Calculated properties

Formula & Symmetry & System & Method & Remark & Result \\
\hline
tetragonal B$_2$BaRh$_2$ & I4/mmm, tetragonal & conduction-band electrons & r2SCAN with spin–orbit coupling & The undoped crystal's own electrons and holes change the coefficient by 10 μV/K or more up to 10²¹ per cm³ at 300 K, up to 10²¹ at 600 K and up to 10²¹ at 900 K, and the second set's often at heavier doping and lower temperature too. Those values, of which some even have their sign reversed, hang on the overlap, and on giving electrons and holes the same relaxation time. r2SCAN can close a real gap & S (900 K, doping 1e+18 cm⁻³) 16 μV K⁻¹; S (900 K, doping 1e+19 cm⁻³) 16 μV K⁻¹; S (900 K, doping 1e+20 cm⁻³) 15 μV K⁻¹; S (900 K, doping 1e+21 cm⁻³) 3 μV K⁻¹ \\
Ca(OH)2 & P-3m1 & holes & r2SCAN with spin–orbit coupling & - & S (900 K, doping 1e+18 cm⁻³) 855 μV K⁻¹; S (900 K, doping 1e+19 cm⁻³) 657 μV K⁻¹; S (900 K, doping 1e+20 cm⁻³) 459 μV K⁻¹; S (900 K, doping 1e+21 cm⁻³) 266 μV K⁻¹ \\
orthorhombic F$_2$Mg & Pbcn, orthorhombic & conduction-band electrons & r2SCAN with spin–orbit coupling & - & S (900 K, doping 1e+18 cm⁻³) -555 μV K⁻¹; S (900 K, doping 1e+19 cm⁻³) -358 μV K⁻¹; S (900 K, doping 1e+20 cm⁻³) -173 μV K⁻¹ \\
elpasolite Rb2NaYF6 & Fm-3m & electrons & r2SCAN with spin–orbit coupling & - & S (900 K, doping 1e+18 cm⁻³) -550 μV K⁻¹; S (900 K, doping 1e+19 cm⁻³) -353 μV K⁻¹; S (900 K, doping 1e+20 cm⁻³) -168 μV K⁻¹ \\